{"compound": "orthorhombic Ca2Cu", "space_group": "#62", "system": "+1.2% strain applied along the [100] axis", "method": "PBEsol", "longest Ca–neighbour distance in the first coordination sphere [Å]": 3.353}
{"compound": "rhombohedral Ca2F3Cl", "space_group": "#160", "method": "PBEsol", "mass per unit volume [g/cc]": 2.891, "mean nearest-neighbor separation [Å]": 2.346, "unit cell dimension a [Å]": 3.837, "unit-cell parameter c [Å]": 23.33, "avg. 1NN shell distance (Ca site) [Å]": 2.339}